DFT results

| Compound | Symmetry | System | Functional | Remark | Result |
|---|---|---|---|---|---|
| Li2PtAl2 | I4/mmm | (001) surface | r²SCAN | - | E_vac − EF 2.84 eV |
| HfZrAgH3 | P4/nmm | (001)-oriented surface | r²SCAN | - | surface energy γ 1.28 J m⁻² |
| BeSnAsP | Cc | - | r²SCAN | - | calculated density 4.61 g/cc; decomposition energy ΔEd (compound minus competing phases) 5 meV per atom; cohesive energy Ec 3.60 eV/atom |
| half-Heusler FeTiTe | - | compare: mixture | BEEF-vdW | - | BEEF-vdW formation energy -0.412 eV/atom; standard deviation σ_BEEF of the formation energy E_f 0.163 eV/atom; ensemble spread of the energy of decomposition into competing phases 80 meV per atom; ensemble fraction with E < E(competing-phase mixture) 29 % |
| Mg3Zn12AlOF31 | P1 | - | r2SCAN+rVV10 | - | calculated density 4.71 g/cc; decomposition energy ΔEd (compound minus competing phases) 22 meV per atom; cohesive energy Ec 4.14 eV/atom |
| LiThCu4 | Cmmm | (110) surface | r²SCAN | on the ThCu side of (110), C next to Th, H to Cu, Li and Th | CH4 dissociated-state energy with the fragments next to each other (r2SCAN meta-GGA) -0.74 eV |
| Ba3Sr4IClF12 | P-6 | - | r²SCAN | - | volume 18.1 Å3/atom |
| Na2(BH4)Br | I41/a | - | HSE | - | computed minimum direct energy gap 6.78 eV |